First-principles data

Compound & Symmetry & System & Theory & Computed widest gap near the Fermi level [eV] & Computed gap between filled and empty levels [eV] \\
\hline
ordered AlP₀.₂₅As₀.₇₅ & Amm2 & Sb_As defect (site 2 of 2), 1 out of 12 & HSE06 hybrid DFT & 1.878 & 1.878 \\